Q: What does HSE06 on r2SCAN geometries give for a Ga atom (bonded to 4 O; 3.11 Å from the defect) at interstitial H (charge -1; as H on metal; nearest metals Ga at 1.5 Å, Ga at 2.5 Å, Ga at 2.8 Å, Ga at 3.0 Å and Ga at 3.1 Å) in amorphous gallium-zinc oxide (2:1 Ga:Zn) (remark: such values missed their lab check; a learned potential made the glass; usually not the lowest form at this charge)?
A: The quadrupole coupling C_Q of ⁷¹Ga is -14.8 MHz.

Q: What does LAK on r2SCAN geometries give for a Ga atom (bonded to 4 O; to 5 O without the defect; 1.99 Å from the defect) at an O vacancy (charge +2; the missing O was bonded to 3 Ga; nearest metals Ga at 1.6 Å, Ga at 2.0 Å, Ga at 2.1 Å, In at 2.9 Å and Ga at 3.6 Å) in amorphous indium-gallium oxide (1:5 In:Ga) (remark: such values missed their lab check; a learned potential made the glass)?
A: The quadrupole coupling C_Q of ⁷¹Ga is -26.9 MHz.

Q: What does r2SCAN give for a Ga atom (bonded to 5 O; to 6 O without the defect; 2.31 Å from the defect) at an O vacancy holding two H (charge 0; as two H on metals; the missing O was bonded to 1 In, 1 Ga and 2 Zn; nearest metals Zn at 1.9 Å, Zn at 2.0 Å, In at 2.2 Å, Ga at 2.3 Å and Ga at 3.6 Å) in a-In–Ga–Zn–O with cation ratio In:Ga:Zn = 1:4:1 (remark: such values missed their lab check; a learned potential made the glass; includes a lasting rearrangement of the glass)?
A: The quadrupole coupling C_Q of ⁷¹Ga is -9.1 MHz and the field-gradient asymmetry η is 0.85.

Q: What does r2SCAN with semicore states give for a Ga atom (bonded to 4 O at 1.83 to 1.91 Å) in amorphous gallium-zinc oxide (5:1 Ga:Zn) (defect-free, melt-quenched sample 3) (remark: such values missed their lab check; a learned potential made the glass)?
A: The quadrupole coupling C_Q of ⁷¹Ga is 22.1 MHz.